First-principles data

[r2SCAN+D3(BJ)] Sc4O4I3Br [Cm]: volume = 21.6 Å³ per atom